First-principles data

low-cristobalite SiO2(101) carrying 4.9 single (Q³) SiOH groups per 100 Å², reaction O-Sc(C5H5)2* + H2O → O-Sc(C5H5)(OH)* + CpH (co-reactant's ligand exchange; following O-H* + ScCp3 → O-Sc(C5H5)2* + CpH; the grafted Sc is bonded to one O and one OH of the surface), periodic cell with a 1.63 nm² cross section
functional: r²SCAN+rVV10
highest occupied level of the slab (after the step, with any gaseous product gone, relative to vacuum): -6.36 eV
lowest unoccupied level of the slab (after the step, with any gaseous product gone, relative to vacuum): -2.39 eV
change in the cell's outward dipole (after the step, with any gaseous product gone, from the surface before the step): -0.13 e Å

amorphous In-Zn-O with In:Zn = 2:1, In atom (with a share of the trapped electrons; neighbours O at 2.12, 2.16, 2.24 and 2.26 Å; nearest metal In at 2.92 Å; 2.81 Å from the defect) at interstitial H (charge -1; as a hydroxyl; nearest metals Zn at 2.5 Å, Zn at 2.6 Å, Zn at 2.6 Å, In at 2.7 Å and In at 2.8 Å)
functional: HSE06 on r²SCAN geometries
remark: such values missed their lab check, which had only other elements; a learned potential made the glass; it may ionize in a larger cell; metals trap two of the electrons, and in HSE06 such forms are almost never as stable as charge +1; the sign means little, as η is near 1
quadrupole coupling C_Q of ¹¹⁵In: -237 MHz
field-gradient asymmetry η: 0.87

nickel monosilicide (NiSi) (No. 62), freestanding 0.84 nm (001) film, 12 atomic planes, both surfaces ending in Si 0.59 Å above the adjacent Ni plane as cut, current in the [010] direction at 300 K, from atomic-sphere projections
functional: DFT (r2SCAN)
remark: magnetic here, unlike the bulk, perhaps spuriously; another spin state competes
share of the ballistic conductance (layer 1 from the top, Si): 5.2 %

cleavage of the B–O bond in the borosilicate glass model cluster B(OH)2-OSi(OH)3 by aqueous H3PO4, +1 explicit H2O, [etchant] = 1 M, associative route
functional: PBE0-D3(BJ)/SMD//B3LYP-D4
remark: this method missed its lab check
Gibbs energy barrier at 25 °C (largest rise from the reactants or any minimum reached first): 43.8 kJ/mol
log10 of the Eyring rate per bond in s⁻¹ (25 °C, 1 mol/L of etchant): 5.1